Calculated properties

compound, symmetry, functional, net moment [μB/atom]
Sr4Mn2Mo2O11, P1, r²SCAN+U, 0.00
SrSnN2, I-42d, PBE, 0.00
Mn5O8, C2/m, r²SCAN, 0.00
CoSiTe, P21/c, r²SCAN, 0.00